Simulation summary

Crystal, Space group, Case, Theory, Calculated E_g [eV]
cubic Ta₂NbRu (110), Fm-3m, 6.8 Å film, PBEsol, 0.00
Ti₂GaN MAX phase (10-10), -, 10.3 Å film, HSE06, 0.00